| crystal | symmetry | case | theory | lowest optical phonon at the zone centre (negative if imaginary) [cm⁻¹] |
|---|---|---|---|---|
| SiGe | P3m1 | at 1.5 GPa | GGA-PBEsol | 56.37 |